With HSE06, we obtain for arsenic in an interstitial position (As_i) in C (Fd-3m) (remark: a lower state may be missing; a charge may not be stable; a further charge may be stable; this method missed its lab check) a highest stable charge of 1 e. Calculations on a C atom (in a molecule with no bond to the surface; bonded to H and 2 C; one of 2 alike) of intact adsorbed pyrrole on am-SiO2 with a surface OH concentration of 4.1 per nm² (adsorbed at a surface density of 0.69 × 10¹⁴ per cm²) with HSE06 ΔSCF on r2SCAN+rVV10 geometries (remark: its lab check passed, but had no case like this; one small patch, and a learned potential made the glass; the surface is metastable, as it has a lower form) yield a core-level C 1s binding energy (from the vacuum level of the adsorbate-free surface, calibrated to one measured line) of 290.07 eV. With LAK on r2SCAN geometries, we obtain for an O atom (neighbours Zn at 1.84 Å (which has 3 O), Zn at 1.97 Å (4 O), In at 2.00 Å (4 O); 3.33 Å from the defect) at an O vacancy (charge +1; the missing O was bonded to 1 In, 1 Ga and 2 Zn; nearest metals In at 1.8 Å, Zn at 2.2 Å, Zn at 2.6 Å, Ga at 3.0 Å and Ga at 3.6 Å) in amorphous 3:1:2 indium-gallium-zinc oxide (remark: not checked against measurements; a learned potential made the glass; this form is never the stable one in HSE06) an isotropic ¹⁷O hyperfine coupling of -23.4 MHz, a principal ¹⁷O hyperfine value (smallest in size) of -14.0 MHz, a principal ¹⁷O hyperfine value (middle in size) of -14.3 MHz and a principal ¹⁷O hyperfine value (largest in size) of -41.9 MHz. With HSE06, we obtain for near-interface trivalent silicon (two Si back bonds, one O back bond), HfO2 on Si(001) (0.5 Å deep in Si, interface 1, top HfO2/Si(001) interface) (remark: one site in one model; this method failed its lab check) a transition level above valence band of amorphous HfO2 (0/-1) of 3.20 eV and a transition level below conduction band of amorphous HfO2 (0/-1) of 2.35 eV. With r2SCAN-D4//ωB97X-D3(BJ), we obtain for the gas-phase dissociative ionization e⁻ + HfCl2(OMe) → HfCl(OMe) + Cl⁺ + 2 e⁻ (remark: not checked against measurements; the spin-orbit correction may lower a closed shell slightly too much) a thermochemical threshold energy at 0 K of 18.46 eV. Calculations on the reaction H* + H* → H2(g) (recombinative desorption) at the two atoms of one dimer (Ge-H and Ge-H) on Ge(001)-(2×1):Cl surface, apart from the reacting sites (lateral cell area of 2.56 nm²) with HSE06-D3(BJ)//r2SCAN+rVV10 with a ωB97M-V cluster correction (remark: r2SCAN+rVV10 missed its lab check on barriers) yield an activation barrier of 2.56 eV and a reverse barrier (from the adsorbed products) of 1.24 eV. With rev-vdW-DF2//r2SCAN+rVV10, we obtain for MoO2Cl2 on a fluorinated bixbyite In2O3(111) slab with 3.4 F in bridging sites per nm² (adsorbed as the whole molecule, 0.56 per square nanometre) (remark: not checked against measurements; a bond of the surface opens) an adsorption energy (negative if bound) of -1.35 eV. With r2SCAN + T-matrix and Boltzmann transport, we obtain for arsenic-site selenium (Se_As) in ZB GaAs (1E20 defects/cc, defect charge +1, free-carrier scattering off) (remark: this method missed its lab check on dopants that give free carriers; the defect's scattering is probably a little low) a mean phonon-defect scattering rate (0.5 THz) of 0.0025 ns⁻¹, a mean phonon-defect scattering rate (1 THz) of 0.054 ns⁻¹, a mean phonon-defect scattering rate (1.5 THz) of 0.64 ns⁻¹, a mean phonon-defect scattering rate (2 THz) of 4.8 ns⁻¹, a mean phonon-defect scattering rate (3 THz) of 5.6 ns⁻¹ and a mean phonon-defect scattering rate (4 THz) of 4.7 ns⁻¹.